| Compound | Space group | Functional | Result | experiment |
|---|---|---|---|---|
| CoLa2N2 | I4/mmm | r²SCAN | formation enthalpy -1.2 eV per atom | - |
| RbOsO4 | I41/a | HSE | calculated bandgap 1.8 eV | - |
| TaAu2F3 | Pm | r²SCAN | formation enthalpy -2.0 eV per atom | - |
| pyrochroite Mn(OH)2 | P-3m1 | r²SCAN+U, by a search for non-collinear orders | net magnetisation with non-collinear spins allowed 0.00 μB per formula unit | - |
| Cr9Cd3TeS15 | P1 | r²SCAN | total magnetic moment per atom 1.0 μB/atom | - |
| ZrGe2N4 | P-3m1 | r²SCAN | formation enthalpy -0.6 eV per atom | - |
| ZrMgCu2S4 | I-4 | r²SCAN | modulus of rigidity (G) 18 GPa; E-modulus 50 GPa | - |
| Mo2GaCuO8 | P2/c | r²SCAN | volumetric mass density 5.90 g cm⁻³; cohesive energy E_c 5.29 eV per atom | - |
| Ca4MgPtSi2 | I4/mcm | r²SCAN | relative excess of the density of states just below the Fermi level over that just above -54 %; density of states on the low-DOS side of the Fermi energy 0.08 per eV per atom | - |
| (010)-oriented AlOF surface | Pnma | r²SCAN | IP 7.9 eV | - |
| CuSO4·3H2O | Cc | r²SCAN | formation enthalpy -1.1 eV per atom | formation enthalpy = -1684.3 kJ/mol for CuSO4(H2O)3 (bonattite, 298 K) |
| OsTh2Te | R-3m | r²SCAN+rVV10 | formation enthalpy -0.9 eV per atom | - |